compound, system, method, remark, reaction energy (from the separated reactants to the adsorbed products) [eV], reaction energy (from the separated reactants to the separated products) [eV], desorption energy of the gaseous product [eV]
"OH/NH-covered β-Si₃N₄(0001), with 6.0 OH nm⁻² and 6.0 NH nm⁻²", "reaction N-H* + Hf(NO3)4 → N-Hf(NO3)3* + HNO3, 1.50 nm² cell", optB88-vdW//r2SCAN+rVV10, not checked against measurements; other bonds change too; the slab has a lower form, -0.16, 0.49, 0.65